Computed values

When SnSi5C6 [P3m1] (at 4.5 GPa) is calculated with GGA-PBE, the electron effective mass m* is 0.41 m_0.